[r2SCAN meta-GGA] Ba4CoOs2O12 (R-3m), Os-189 Mossbauer data: Os isomer shift relative to a ¹⁸⁹Ir source = -1.71 mm/s
[HSE06 hybrid DFT] CuNiMnO4 (Imma): theoretical smallest direct band-gap energy E_g,dir = 1.58 eV